Simulation summary

| Formula | Space group | System | Functional | Calculated E_g [eV] |
|---|---|---|---|---|
| PtN2 | Pa-3 | - | HISS | 3.38 |
| Pd6AuCu2Sn3 | Pmmm | under biaxial strain of -1.5% in the (010) plane | hybrid DFT (HSE06) | 0.00 |
| MnFe2Ni | P4/mmm | under biaxial strain of +1.6% in the (001) plane | PBEsol+DMFT | 0.00 |
| UPTe | I4/mmm | - | hybrid DFT (HSE06) | 0.00 |